Computed values

According to HSE06, the (100) surface of TaWAu (space group P4/nmm) (6.6 Å film) has a computed VBM–CBM gap of 0.0 eV.
At the vdW-DF-C09 level, CsK2Cl3 (010) (space group Immm) (6.6 Å thin film) shows a computed VBM–CBM gap of 5.3 eV.
According to HSE06, a (100) slab of CaPd2Sn (~8 Å thick, indexed on the ordered crystal's axes, outermost Sn replaced by Al) has an average DOS within approximately ±0.2 eV of the Fermi level of 0.376 states/eV per atom.
At the MS1 level, a substitutional silver impurity at the zinc site (Ag_Zn) (site 1 of 3) in TiNi3Zn2 (space group P-3m1) (site fraction 1/12) shows an average DOS within approximately ±0.4 eV of the Fermi level of 0.658 states/eV per atom.
According to PBEsol, Ba2In3Bi2 (space group C2/m) has an elastic-constant Debye temperature T_D of 130.4 K.
According to HSE06, ordered TaW0.5Mo0.5P2 (space group P-6m2) (remark: doubtful: it includes the strain energy of another functional's geometry) has a heat of formation of -0.8 eV per atom.
According to LDA, a substitutional aluminum impurity at the lead site (Al_Pb) in PbSnS2 (space group P21/c) (site fraction 1/8) (remark: doubtful: it includes the strain energy of another functional's geometry) has a substitution energy E_sub of 0.1 eV.
At the r2SCAN level, TiNbSb (100) (space group P4/nmm) (8.8 Å thin film) shows a mean nearest-neighbour (NN) spacing of 2.791 Å, a vertical distance between the film's topmost and bottommost nuclei of 7.261 Å and a shortest nearest-neighbor distance of 2.706 Å.
At the r2SCAN level, a substitutional zinc impurity at the aluminum site (Zn_Al) (site 1 of 5) in ordered In0.125Ga0.25Al0.625As (space group Cm) (site fraction 1/10) shows a unit-cell parameter a of 26.62 Å, a lattice parameter b of 4.032 Å, a c-axis lattice parameter of 7.019 Å, a ⟨d⟩ from the doped site to its 4 NNs of 2.455 Å and an atomic volume change ΔΩ/Ω_0 of -0.218 %.
According to LDA, Sc5AgS8 (space group F-43m) (remark: doubtful: it includes the strain energy of another functional's geometry) has a heat of formation of -1.8 eV per atom.
At the HSE06 level, the (110) surface of La2NSeF (space group C2/m) (3.8 Å film) shows a mean nearest-neighbour (NN) spacing of 2.352 Å, a vertical distance between the film's topmost and bottommost nuclei of 3.515 Å and a shortest nearest-neighbor distance of 2.094 Å.
At the LDA level, a sheet of Ga2Se3 (space group C2/m) (2 layers) shows a computed VBM–CBM gap of 1.1 eV. Experiment gives bulk Ga2Se3 (phase not stated) a band gap of 1.98 eV.
At the DSH level, K3B6O10Cl (KBOC) (space group R3m) shows a computed largest energy gap near the Fermi level of 9.282 eV and a computed HOMO-LUMO gap of 9.282 eV.
At the MS-PBEl level, a neutral indium vacancy defect (Va_In) in V6MnIn (space group Pm-3) (32-atom supercell, referenced to the pure elements) (remark: doubtful: it includes the strain energy of another functional's geometry) shows a formation energy of 2.9 eV.
According to HISS, SrIrNiSb2 (100) (space group P4/nmm) (6.8 Å thin film) has an average DOS within approximately ±0.2 eV of the Fermi level of 0.538 states/eV per atom.
According to r2SCAN, a neutral selenium vacancy defect (Vac_Se) (site 2 of 4) in ZnSe (zinc(II) selenide) (space group R3m) (32-atom supercell, Se-rich conditions) has a formation energy of 4.0 eV.
According to MACE-MPA-0 (machine-learned potential), CoPt2Cu4 (space group P1) has a bulk modulus B of 165 GPa.
At the GAM level, LaCrAs2 (11-20) (space group R-3m) (8.0 Å thin film) shows a magnetic moment of 0.8 μB/atom.
At the BEEF-vdW level, Sc3Ir2Cu (110) (space group P4/mmm) (4.4 Å thin film) (remark: doubtful) shows an average DOS within approximately ±0.2 eV of the Fermi level of 0.686 states/eV per atom.
According to r2SCAN+rVV10, Hf substituting for V in VCo3 (space group Pm-3m) (1 in 8) has a substitution energy E_sub of 0.1 eV.
At the HSE06 level, TiGa2F8 (space group C2/m) shows a unit-cell parameter a of 8.425 Å, a lattice parameter b of 6.879 Å, a c-axis lattice parameter of 5.185 Å, a mass per unit volume of 3.751 g/cm3, a mean nearest-neighbour (NN) spacing of 1.868 Å and a conventional unit-cell parameter β of 91.07 deg.
At the r2SCAN level, a substitutional niobium impurity at the aluminum site (Nb_Al) in CsCl-type iron monoaluminide (site fraction 1/16) (remark: doubtful: the cells may be in different spin or electronic states, so their differences needn't come from the stated change) shows a substitution energy E_sub of -1.4 eV.
At the LDA level, a substitutional indium impurity at the germanium site (In_Ge) (site 1 of 3) in Ca2Ir3NiGe4 (space group C222) (site fraction 1/12) (remark: doubtful: it includes the strain energy of another functional's geometry) shows a substitution energy E_sub of 0.8 eV.
At the PET-OMAD-S (machine-learned potential) level, MgHfPt2Sb2 (space group I-42d) shows an isotropic shear modulus μ (Hill approximation) of 44.55 GPa, a Young's modulus (Voigt–Reuss–Hill average) of 117.5 GPa, a single-crystal elastic constant C11 of 152.8 GPa, a single-crystal elastic constant C12 of 86.65 GPa, a single-crystal elastic constant C13 of 84.53 GPa and a single-crystal elastic constant C33 of 151.9 GPa.
According to r2SCAN, a substitutional gold impurity at the platinum site (Au_Pt) in Hf2PtNiSi2 (space group R3m) (site fraction 1/4) has a substitution energy E_sub of 2.3 eV.
At the HSE06 level, ordered Hg0.4Zn0.6S (100) (space group Imm2) (3.9 Å thin film) shows a computed VBM–CBM gap of 3.0 eV.
At the PBEsol level, Rb2IrO2F4 (110) (space group C2/m) (10.3 Å thin film) shows a magnetic moment of 0.1 μB/atom.
At the r2SCAN level, the (11-20) surface of LiTaO2 (space group P63/mmc) (5.8 Å film) shows an IP of 3.0 eV.
According to r2SCAN+rVV10, Sb substituting for Sn in SnGeSe3 (space group P-31m) (1 in 6) (remark: doubtful: the cells may differ in a second way, such as a distortion that only some of them made, so their differences needn't come from the stated change) has an average DOS within approximately ±0.4 eV of the Fermi level of 0.288 states/eV per atom.
According to PBEsol, the (10-10) surface of Ba2Ag3In6 (space group P-62m) (14.9 Å film) has a surface energy per unit area of 0.7 J/m2.
At the optB86b-vdW level, a substitutional gallium impurity at the aluminum site (Ga_Al) in Ti2WAl (space group P4/mmm) (site fraction 1/8) (remark: doubtful: it includes the strain energy of another functional's geometry) shows a substitution energy E_sub of -0.2 eV.
At the PBEsol level, RbCdSbBr2Cl4 (space group C2) shows a heat of formation of -1.2 eV per atom.